Calculated properties

Calculations on In3ScB3 (R3m) ((0001) biaxial strain, ε = +4.5%) with PET-OMat-S (machine-learned potential) yield an E_strained − E_unstrained of 32.15 meV atom⁻¹ and an average in-plane stress (tensile positive) of 4.102 GPa.
Calculations on 4H-SiC (P63mc) (-0.8% biaxial strain in the (0001) plane) with revPBE yield an E_strained − E_unstrained of 2.887 meV atom⁻¹ and an average in-plane stress (tensile positive) of -4.692 GPa.
With PET-OMat-S (machine-learned potential), we obtain for Co6MgGe3Si3 (P-6m2) ((0001) biaxial strain, ε = -2.4%) an E_strained − E_unstrained of 15.98 meV atom⁻¹ and an average in-plane stress (tensile positive) of -9.039 GPa.
Calculations on aluminium tantalate (AlTaO4) (Cmc21) (+6.75% shear deformation between [001] and [010]) with r2SCAN meta-GGA yield an E_strained − E_unstrained of 17.90 meV atom⁻¹ and a shear stress of 7.028 GPa.
With WC, we obtain for KNaGeAs2 (Ima2) (-1% biaxial strain in the (001) plane) an E_strained − E_unstrained of 0.780 meV atom⁻¹ and an average in-plane stress (tensile positive) of -0.529 GPa.
Calculations on Mg4SnSiO8 (F-43m) (-1.5% biaxial strain in the (001) plane) with MACE-MPA-0 (machine-learned potential) yield an E_strained − E_unstrained of 3.811 meV atom⁻¹ and an average in-plane stress (tensile positive) of -3.858 GPa.
Calculations on AlGa6As6Sb (Cm) ((001) biaxial strain, ε = +0.8%) with PET-OMat-S (machine-learned potential) yield an E_strained − E_unstrained of 1.132 meV atom⁻¹ and an average in-plane stress (tensile positive) of 0.890 GPa.
Calculations on ordered In0.5Ga0.5N (P3m1) (uniaxial strain ε = +1% along [0001]) with PET-OMAD-S (machine-learned potential) yield an E_strained − E_unstrained of 1.067 meV atom⁻¹ and a uniaxial stress σ (positive in tension) of 2.566 GPa.